ωB97M-V/SMD//B3LYP-D4 predicts that the Si(OH)F-Si + ClO⁻ reaction (aqueous Si-Si oxidation, Si(100) modeled as an edge of the H-terminated Si10 cage) (1 M etchant, +3 explicit H2O, multi-step oxidation) (remark: this method missed its lab check; rough, as its top isn't a saddle; only the oxidant's O transfer was searched, and its Cl transfer may be much faster) has a Gibbs energy barrier at 25 °C (largest rise from the reactants or any minimum reached first) of 21.6 kJ/mol, a log10 of the Eyring rate per bond in s⁻¹ (25 °C, 1 mol/L of etchant) of 9.0 and a log10 of the second-order Eyring rate constant per bond in L mol⁻¹ s⁻¹ (25 °C, dilute limit) of 9.0. ωB97M-V/C-PCM//B3LYP-D4 predicts that the wet-chemical oxidation of the Si-H bond in a Si(SiH3)F2-H cluster representing silicon by aqueous ClO⁻ (1 M etchant, +3 explicit H2O, multi-step oxidation) (remark: this method missed its lab check; only the oxidant's O transfer was searched, and its Cl transfer may be much faster) has a Gibbs energy barrier at 25 °C (largest rise from the reactants or any minimum reached first) of 56.1 kJ/mol and a log10 of the Eyring rate per bond in s⁻¹ (25 °C, 1 mol/L of etchant) of 3.0. r2SCAN-D4/SMD//B3LYP-D4 predicts that the wet-etch step in which HF and H3O⁺ cleave the Si-O bond of Si(CH2CH2CF3)(OH)2-OSiH3, a cluster representing a low-κ film or a silane monolayer, in aqueous solution (3 extra explicit H2O, [preassociated etchant] = 1 M, associative mechanism) (remark: this method missed its lab check) has a Gibbs energy barrier at 25 °C (largest rise from the reactants or any minimum reached first) of 67.7 kJ/mol and a log10 of the Eyring rate per bond in s⁻¹ (25 °C, 1 mol/L of preassociated etchant) of 0.9. r2SCAN-D4/SMD//B3LYP-D4 gives the aqueous cleavage of the Ti-O bond of Ti(OSiH3)2(OH)-OSiH3 (a cluster model of a silicate of Ti) by HCl (3 further explicit waters, etchant at 1 mol/L, its parts already together, a path on which the metal first binds the new group) (remark: this method missed its lab check; the metal has fewer neighbors than in many solids, so may react far more easily than its film; the metal may hold too few waters; ωB97M-V's barriers on metals are below measured ones; forms with a further bridge, which can be much lower, were left out) a Gibbs energy barrier at 25 °C (largest rise from the reactants or any minimum reached first, even off the path) of 53.1 kJ/mol and a log10 of the Eyring rate per bond in s⁻¹ (25 °C, 1 mol/L of preassociated etchant) of 3.5. r2SCAN-D4/SMD//B3LYP-D4 predicts that the oxidation of the Si–Ge bond in the SiGe cluster model Si(GeH3)(OH)2-GeH3 by H2O2 in aqueous solution (1 M etchant, +6 explicit H2O, multi-step oxidation) (remark: this method missed its lab check; ωB97M-V's barriers for Ge and SiGe are far above those from measured etch rates) has a Gibbs energy barrier at 25 °C (largest rise from the reactants or any minimum reached first) of 54.3 kJ/mol and a log10 of the Eyring rate per bond in s⁻¹ (25 °C, 1 mol/L of etchant) of 3.3. ωB97M-V/SMD//B3LYP-D4 gives the OH⁻ etching of the Si-H bond of the SiH(CH3)2-H cluster (model for H-rich SiC or SiCO) in water (3 added explicit waters, c(etchant) = 1 mol/L, along the associative path) (remark: this method missed its lab check) a Gibbs energy barrier at 25 °C (largest rise from the reactants or any minimum reached first) of 75.6 kJ/mol, a log10 of the Eyring rate per bond in s⁻¹ (25 °C, 1 mol/L of etchant) of -0.4 and a log10 of the second-order Eyring rate constant per bond in L mol⁻¹ s⁻¹ (25 °C, dilute limit) of -0.4. PBE0-D3(BJ)/SMD//B3LYP-D4 gives Si-Cl bond breaking on halogen-etched silicon with H2O as the attacking species (Si(SiH3)3-Cl cluster, aq.) (associative mechanism, in pure water, 4 extra water molecules treated explicitly) (remark: this method missed its lab check) a Gibbs energy barrier at 25 °C (largest rise from the reactants or any minimum reached first) of 33.7 kJ/mol and a log10 of the Eyring rate per bond in s⁻¹ (25 °C, in pure water) of 6.9. ωB97M-V/SMD//B3LYP-D4 predicts that the aqueous scission of the yttrium–oxygen bond in YF2(H2O)-OY(OH)2(H2O) (a molecular model for Y2O3) by HF in the presence of H3O⁺ (explicit solvation by 3 extra waters, 1 molar etchant in preassociated form, bond from metal to entering group formed first) (remark: this method missed its lab check; the metal has fewer neighbors than in many solids, so may react far more easily than its film; the metal may hold too few waters; ωB97M-V's barriers on metals are below measured ones; forms with a further bridge, which can be much lower, were left out) has a Gibbs energy barrier at 25 °C (largest rise from the reactants or any minimum reached first) of 47.5 kJ/mol and a log10 of the Eyring rate per bond in s⁻¹ (25 °C, 1 mol/L of preassociated etchant) of 4.5. DLPNO-CCSD(T)/CBS//B3LYP-D4 plus ωB97M-V/SMD solvation predicts that the Ge–Si oxidation reaction between HO2⁻ and the GeH2F–SiH3 molecular cluster model of SiGe in aqueous solution (1 M etchant, +3 explicit H2O, multi-step oxidation) (remark: this method missed its lab check; counts from a minimum that may not be reached; ωB97M-V's barriers for Ge and SiGe are far above those from measured etch rates) has a Gibbs energy barrier at 25 °C (largest rise from the reactants or any minimum reached first, even off the path) of 31.4 kJ/mol and a log10 of the Eyring rate per bond in s⁻¹ (25 °C, 1 mol/L of etchant) of 7.3. r2SCAN-D4/SMD//B3LYP-D4 gives aqueous HCl etching of the Ge-O bond in a Ge(GeH3)2(OH)-OGeH3 cluster modelling native germanium oxide (3 extra explicit H2O, [preassociated etchant] = 1 M, associative mechanism) (remark: this method missed its lab check) a Gibbs energy barrier at 25 °C (largest rise from the reactants or any minimum reached first) of 20.6 kJ/mol and a log10 of the Eyring rate per bond in s⁻¹ (25 °C, 1 mol/L of preassociated etchant) of 9.2. ωB97M-V/C-PCM//B3LYP-D4 predicts that the aqueous oxidation of the Si-Ge bond of SiH2(GeH3)-GeH3 (a cluster model of SiGe) by peracetic acid with HF (3 further explicit waters, etchant at 1 mol/L, its parts already together, an alternative to the lowest path found, multistep oxidation) (remark: this method missed its lab check; rough, as a constrained structure stands in for a saddle; ωB97M-V's barriers for Ge and SiGe are far above those from measured etch rates) has a Gibbs energy barrier at 25 °C (largest rise from the reactants or any minimum reached first) of 126.1 kJ/mol. PBE0-D3(BJ)/SMD//B3LYP-D4 gives the aqueous etch step in which H2O cleaves the Ge-Ge bond of GeH(OH)2-GeH3 (cluster model of Ge) with assistance from NH3 (3 added explicit waters, c(etchant) = 1 mol/L, along the associative path) (remark: this method missed its lab check; ωB97M-V's barriers for Ge and SiGe are far above those from measured etch rates) a Gibbs energy barrier at 25 °C (largest rise from the reactants or any minimum reached first) of 98.8 kJ/mol and a log10 of the Eyring rate per bond in s⁻¹ (25 °C, 1 mol/L of etchant) of -4.5.